| Compound | Space group | System | Method | Remark | Result |
|---|---|---|---|---|---|
| V3Se2 | I4/mmm | - | vdW-DF3-opt2 | - | density of states within about 0.2 eV of the Fermi level 0.696 states/eV per atom |
| VMoPd | No. 129 | - | rMS-RPBEl | - | density of states within about 0.2 eV of the Fermi level 0.844 states/eV per atom |
| AlHfIr2 | No. 225 | - | HSE06 hybrid DFT | - | density of states within about 0.2 eV of the Fermi level 0.731 states/eV per atom; mean Fermi velocity 3.701 10⁵ m/s |
| TaRuIrAl | No. 47 | - | vdW-DF-cx | - | density of states within about 0.2 eV of the Fermi level 0.486 states/eV per atom; mean Fermi velocity 4.849 10⁵ m/s |
| ZrTi3C4 | No. 65 | - | HSE06 hybrid DFT | - | density of states within about 0.2 eV of the Fermi level 0.095 states/eV per atom |
| TiZr3Ga2 | No. 42 | constrained to the HfZr3Ga2 lattice | HSE12 | - | density of states within about 0.2 eV of the Fermi level 0.795 states/eV per atom |
| Cr2Zn | No. 139 | - | DFT (PBEsol) | not the ground state; doubtful | density of states within about 0.2 eV of the Fermi level 0.796 states/eV per atom; mean Fermi velocity 2.063 10⁵ m/s |
| RuNi3Si2 | No. 99 | - | r2SCAN meta-GGA | - | density of states within about 0.2 eV of the Fermi level 0.563 states/eV per atom; Drude plasma energy (mean over directions) 2.516 eV; Drude plasma energy (in the basal plane) 2.355 eV; Drude plasma energy (along c) 2.812 eV; resistivity times mean free path, ρλ (mean over directions) 22.66 10⁻¹⁶ Ω m²; resistivity times mean free path, ρλ (in the basal plane) 25.43 10⁻¹⁶ Ω m² |